Crystal & Symmetry & Theory & Remark & ΔH$_{mix}$ relative to Fe$_5$Al$_3$ (Cmmm) and Ni$_5$Al$_3$ (Cmmm) [meV/atom] \\
\hline
orthorhombic Al$_3$Fe$_2$Ni$_3$ & #38 & HISS & doubtful: it includes the strain energy of another functional's geometry & -138.9 \\